Task: estimate the PBE0-D3(BJ)//ωB97X-D3(BJ) result for the reactant complex of the gas-phase protolysis Rh(Me-amd)(CO)2 + HCl → RhCl(CO)2 + HMe-amd (singlet; HMe-amd: N,N'-dimethylacetamidine, Me-amd: N,N'-dimethylacetamidinate) (remark: not checked against measurements).
Answer: enthalpy at 298 K with respect to the infinitely separated reactants -36.2 kJ/mol

Q: What does rev-vdW-DF2 give for an ordered monolayer of the thiol C18H38S (R-SH → RS* + H*, R = octadecyl, H* on a surface anion) on unmodified ZrO<sub>2</sub>(-111) in the monoclinic phase (2.25 molecules per nm², 1 per cell) (remark: this kind of calculation missed its lab check; such changes were mostly too negative)?
A: The vacuum level shift ΔE<sub>vac</sub> on coating, excluding band bending is -0.71 eV.

Q: What does r²SCAN+rVV10 give for the etch step *AlCl2 + *Cl → AlCl3(g) (the Al is an adatom, and takes Cl from the terrace) on NiAl(110) bearing 6.5 Cl per nm² on the terrace (0.92 nm² cell) (remark: not checked against measurements; another form of the site takes a further ligand with no barrier)?
A: The overall reaction energy to the desorbed products is 1.68 eV, the E<sub>rxn</sub> to the adsorbed product state is -0.12 eV and the energy of reaction forming the adsorbed product, lowest-energy structure found is -0.60 eV.

Task: estimate the rev-vdW-DF2 result for Hacac adsorbed on Mo(321) (Hacac: acetylacetone (enol)) (remark: this method missed its lab check on binding energies).
Answer: adsorption free energy in the harmonic approximation at 200 °C and 10 Pa -1.45 eV, adsorption free energy in the harmonic approximation at 300 °C and 10 Pa -1.15 eV and adsorption free energy in the harmonic approximation at 400 °C and 10 Pa -0.86 eV

Task: estimate the r²SCAN result for B at the Al position in AlN.
Answer: Q<sub>Bader</sub>(B), q = 0 2.19 e

Task: estimate the r²SCAN result for a Ga atom (bonded to 4 O; 2.82 Å from the defect) at an O vacancy holding two H (charge +2; as one H on metal and a hydroxyl; the missing O was bonded to 3 Ga; nearest metals Ga at 1.6 Å, Ga at 2.0 Å, Ga at 2.7 Å, Ga at 3.4 Å and Ga at 3.4 Å) in amorphous Ga-Zn-O with Ga:Zn = 2:1 (remark: such values missed their lab check; a learned potential made the glass; includes a lasting rearrangement of the glass; the sign means little, as η is near 1).
Answer: nuclear quadrupole coupling constant C_Q of ⁷¹Ga 26.8 MHz and EFG asymmetry parameter η 0.91

Q: What does scalar-relativistic ωB97M-V give for a pair of neutral Rb and Os atoms in vacuum (lowest electronic state found, head-on collision, by centre-of-mass energy) (remark: not checked against measurements)?
A: The turning-point distance for a collision energy of 300 eV is 0.943 Å, the turning-point distance for a collision energy of 1000 eV is 0.698 Å and the turning-point distance for a collision energy of 3000 eV is 0.514 Å.

Q: What does r²SCAN+rVV10 give for CF3COOH adsorbed on α-cristobalite SiO2(101) with 2.4 OSiMe3 and 2.4 OH per nm² (coverage 0.61 per nm², intact) (remark: not checked against measurements; distant slab atoms move, so it may depend on the cell's size; one of several forms of this termination; at best metastable, as a reacted form is lower in r2SCAN+rVV10)?
A: The adsorption energy, negative when adsorption is favourable is -0.88 eV.

Task: estimate the B2GP-PLYP-D3(BJ)//ωB97X-D3(BJ) result for gaseous RuClBr3 (name: tribromochlororuthenium) (remark: not checked against measurements; spin-contaminated).
Answer: EA_vert 2.68 eV

Q: What does GGA-PBEsol give for polar orthorhombic (Pca21) ZrO2 with uncompensated vacancies on 1.56% of the O sites ((001) film at +2% biaxial strain, Zr32O63 cell, single domain, axis 1 the long one and 3 along the polarization as counted from fluorite) (remark: not checked against measurements)?
A: The effective d<sub>33</sub> of a film clamped by its substrate, along the film normal is -7.56 pm/V.

Q: What does r²SCAN give for Si at the Σ5 (310)[001] symmetric tilt grain boundary in fcc Rh (most stable interstitial site, one solute atom per 0.91 nm²) (remark: this method missed its lab check)?
A: The segregation energy relative to a substitutional site in bulk Rh (negative = favorable segregation) is -0.65 eV.

Task: estimate the rev-vdW-DF2 result for Al(CH<sub>3</sub>)<sub>2</sub>* → Al(CH<sub>3</sub>)* + CH<sub>3</sub>* on Al/Sc-terminated Al<sub>3</sub>Sc(111) (remark: this method missed its lab check).
Answer: activation barrier relative to the adsorbed reactant 0.84 eV

Task: estimate the rev-vdW-DF2 result for NO/Ru(0001) (1.02 nm² cell).
Answer: adsorption energy per adsorbate averaged over the adlayer, 15.7 per square nanometre, negative if bound -2.37 eV

Task: estimate the optB88-vdW//rev-vdW-DF2 result for CH<sub>2</sub>NH_ad → CH<sub>2</sub>N_ad + H_ad on Al-terminated γ-TiAl (110) (remark: the same calculation in rev-vdW-DF2 missed its lab check).
Answer: activation barrier relative to the adsorbed reactant 0.45 eV and saddle-point energy with respect to the gaseous reactant -1.15 eV

Task: estimate the harmonic transition-state theory on rev-vdW-DF2 result for CH<sub>3</sub>C(O)CHC(CH<sub>2</sub>)O* + H* formation from acetylacetonate (acac*) on Al/Ir-terminated IrAl(110) (acac: acetylacetonate) (remark: this method missed its lab check on barriers).
Answer: log10 k<sub>f</sub>(200 °C) in s⁻¹ 7.4, log10 k<sub>f</sub>(300 °C) in s⁻¹ 8.4, log10 k<sub>f</sub>(400 °C) in s⁻¹ 9.1 and log10 of the site-normalized backward rate constant in s⁻¹ at unit coverages, 300 °C 3.8

Task: estimate the LAK on r²SCAN geometries result for heavily doped β-Ga<sub>2</sub>O<sub>3</sub> (C2/m) in which Cl occupies 1.11% of the O positions (N_Cl = 6.3×10²⁰ cm⁻³) (periodic array of neutral dopants, site beside 3 Ga (1 of them tetrahedral), at the undoped r2SCAN lattice, no spin-orbit coupling) (remark: the same calculation in HSE06 missed its lab check).
Answer: Fermi level position with respect to the valence band edge (E<sub>F</sub> − E<sub>v</sub>) 4.069 eV, optical band gap widening 0.833 eV, optical effective mass of the conduction electrons 0.394 m0 and bare free-carrier plasmon energy 1.49 eV

Task: estimate the RPBE ΔSCF on r²SCAN+rVV10 geometries result for an O atom (in C5CrO5; bonded to C and Cr) of reacted Cr(CO)6 (split into C5CrO5 (on Al and Ru) and CO (on Al and Ru)) on clean RuAl(110) (coverage 1.00 per nm²) (remark: its lab check passed, but had no case like this; other products may be lower).
Answer: O 1s BE (vs. E<sub>F</sub>, one-point calibration to experiment) 530.99 eV

Task: estimate the PBE0-D3(BJ)/SMD//B3LYP-D4 with no outer waters result for the aqueous conversion of [In(C4H5O6)(H2O)5]²⁺ (octahedral, singlet, ligand bound by 1 carboxyl O, protonated at alcohol O ×2 and carboxyl O) to [In(C4H5O6)(H2O)6]²⁺ (capped trigonal prismatic, singlet, ligand bound by 1 carboxyl O, protonated at alcohol O ×2 and carboxyl O) (balanced by liquid water; ligand, in any protonation state: L-tartrate) (remark: not checked against measurements).
Answer: standard-state Gibbs free energy change (25 °C) 14.4 kJ/mol

Q: What does r²SCAN molecular dynamics give for a recoiling N atom in Si<sub>3</sub>N<sub>4</sub> (β-Si3N4 structure, off the threefold axes, bonded to 3 Si, 182-atom cell at 0 K, kicked about 3° off the line of one of its bonds, towards that neighbour, 3° from pointing at a bonded neighbour, 90° from the c axis, on a line that passes 0.1 Å from the Si atom 1.7 Å ahead, one trajectory after a recoil of 46.9 eV)?
A: The primary knock-on atom (PKA) kinetic energy E<sub>k</sub> at a simulation time of 2.66 fs is 27.48 eV, the primary knock-on atom (PKA) kinetic energy E<sub>k</sub> at a simulation time of 3.6 fs is 9.65 eV, the primary knock-on atom (PKA) kinetic energy E<sub>k</sub> at a simulation time of 5.36 fs is 2.11 eV, the primary knock-on atom (PKA) kinetic energy E<sub>k</sub> at a simulation time of 8.17 fs is 9.60 eV, the primary knock-on atom (PKA) kinetic energy E<sub>k</sub> at a simulation time of 12.01 fs is 11.90 eV and the primary knock-on atom (PKA) kinetic energy E<sub>k</sub> at a simulation time of 17.83 fs is 8.84 eV.

Task: estimate the r²SCAN result for a Ga atom (bonded to 4 O; 3.64 Å from the defect) at interstitial H (charge +1; as a hydroxyl; nearest metals In at 2.7 Å, Ga at 2.9 Å, In at 2.9 Å, Ga at 3.2 Å and Ga at 3.3 Å) in amorphous indium gallium zinc oxide with an atomic ratio of In:Ga:Zn = 1:2:1 (remark: such values missed their lab check; a learned potential made the glass; includes a lasting rearrangement of the glass).
Answer: nuclear quadrupole coupling constant C_Q of ⁷¹Ga -20.5 MHz and EFG asymmetry parameter η 0.45

Task: estimate the PBE0-D3(BJ) result for the gas-phase reaction Y(iBu)Cl2 → YCl2 + iBu (remark: not checked against measurements).
Answer: enthalpy of bond dissociation at 298 K 273.7 kJ/mol and ΔrS(298 K, 1 bar) 182 J/(mol K)

Task: estimate the r²SCAN+rVV10 result for a Mo cluster of 2 atoms on the Si(111) surface, each top Si site bearing a single CH<sub>3</sub> (remark: this method missed its lab check; reactions weren't searched for, so a lower one may exist).
Answer: energy of the surface-bond-breaking configuration relative to the lowest-energy intact configuration -2.22 eV

Task: estimate the r²SCAN result for a Zn atom (bonded to 4 O; 3.97 Å from the defect) at interstitial H (charge -1; as H on metal; nearest metals Zn at 1.6 Å, In at 1.8 Å, In at 3.0 Å, Ga at 3.2 Å and In at 3.2 Å) in amorphous indium gallium zinc oxide with an atomic ratio of In:Ga:Zn = 4:1:1 (remark: such values missed their lab check; a learned potential made the glass; usually not the lowest form at this charge).
Answer: QCC C_Q for Zn-67 -15.8 MHz and EFG asymmetry parameter η 0.64

Task: estimate the r²SCAN result for an O atom (bonded to 3 In; 3.77 Å from the defect) at interstitial H (charge +1; as a hydroxyl; nearest metals Zn at 2.2 Å, In at 2.5 Å, In at 2.6 Å, In at 2.7 Å and In at 2.9 Å) in amorphous indium gallium zinc oxide with an atomic ratio of In:Ga:Zn = 10:1:1 (remark: such values missed their lab check; a learned potential made the glass).
Answer: C_Q(¹⁷O) 2.28 MHz and EFG asymmetry parameter η 0.67

Task: estimate the r²SCAN on rescaled PBEsol geometries result for a free-standing 0.64 nm diameter [110] nanowire of Pt (Fm-3m) (6 atoms per repeat, 300 K, current along the wire) (remark: not checked against measurements).
Answer: conductance in the ballistic limit 5.63 G₀, specific ballistic conductance G<sub>b</sub>/A 1.32 ×10¹⁵ S/m², ballistic conductance per area normalized to the bulk value 0.650, relative conductivity σ/σ<sub>bulk</sub> (constant-τ approximation, same τ for both) 0.663 and relative contribution of the majority spin channel to the total ballistic conductance 46 %

Task: estimate the harmonic transition-state theory on r²SCAN+rVV10//rev-vdW-DF2 result for the step in which adsorbed CH<sub>3</sub>OH and adsorbed Cl react to give adsorbed CH<sub>3</sub>O and adsorbed HCl on Ir(111) (remark: the same calculation in rev-vdW-DF2 missed its lab check on barriers).
Answer: base-10 logarithm of the per-site forward rate constant in s⁻¹ at 200 °C and unit coverages -1.4, base-10 logarithm of the per-site forward rate constant in s⁻¹ at 300 °C and unit coverages 1.2, base-10 logarithm of the per-site forward rate constant in s⁻¹ at 400 °C and unit coverages 3.0 and log10 of the site-normalized backward rate constant in s⁻¹ at unit coverages, 300 °C 11.6

Task: estimate the rev-vdW-DF2//r²SCAN+rVV10 result for the reaction O-H* + GeH4 → O-GeH3* + H2 on amorphous Al2O3 with 7.2 OH per nm² (1.11 nm² cell) (remark: not checked against measurements; one patch of a glass that a learned potential made; other bonds change too; the slab has a lower form).
Answer: final-state energy with products adsorbed, relative to reactants at infinite separation -0.24 eV, reaction energy from the separated reactants to the separated products -0.16 eV and product desorption energy 0.07 eV

Q: What does RPBE-D3//r²SCAN+rVV10 give for trisilylamine adsorbed on bare anatase TiO2(101) (coverage 0.86 per nm², reacted: split into Si3NH8 (on O) and H (on O), 1 Si-H bond opened) (remark: not checked against measurements; electrons probably enter the slab's conduction band, so it's sensitive to the cell and method; other products may be lower)?
A: The E<sub>ads</sub> for reactive adsorption from the gas phase (negative if exothermic) is -1.32 eV.

Task: estimate the r²SCAN + a Boltzmann-Landauer line model result for a polycrystalline C11b MoSi2 interconnect line with no liner (trench twice as deep as wide, 295 K, diffuse walls, grains as long as the conductor is wide) (remark: not checked against measurements; some of the line model's inputs missed their lab checks; the comparison may favor copper; the grain boundaries' resistance may depend on the cell; the grain boundaries' resistance may not be converged).
Answer: resistance ratio to a Cu line with a 1 nm liner in a 10 nm wide trench 29.0, resistance ratio to a Cu line with a 1 nm liner in a 20 nm wide trench 31.8 and resistance ratio to a Cu line with a 1 nm liner in a 50 nm wide trench 27.2

Q: What does HSE06 on r²SCAN geometries give for an O atom (bonded to 1 In and 3 Zn; 2.66 Å from the defect) at an O vacancy (charge 0; the missing O was bonded to 4 Zn; nearest metals Zn at 1.5 Å, Zn at 1.8 Å, Zn at 1.9 Å, Zn at 2.8 Å and Zn at 3.3 Å) in amorphous indium gallium zinc oxide with an atomic ratio of In:Ga:Zn = 1:1:4 (remark: such values missed their lab check; a learned potential made the glass)?
A: The C_Q(¹⁷O) is 1.76 MHz.

Task: estimate the ωB97M-V//ωB97X-D3(BJ) result for the gas-phase dissociative electron attachment e⁻ + CH2ClCH2Cl → CH2ClCHCl + H⁻ (parent molecule: 1,2-dichloroethane) (remark: not checked against measurements).
Answer: thermochemical threshold E<sub>th</sub>(0 K) 3.34 eV

Task: estimate the RPBE//rev-vdW-DF2 result for the formation of 2 OH* from H<sub>2</sub>O* and O* on the Si-terminated (111) facet of CoSi<sub>2</sub> (remark: no saddle, as the path falls straight to the products; the top lies below the separated reactants or products).
Answer: barrier along the proposed path, relative to the separately adsorbed reactants -0.18 eV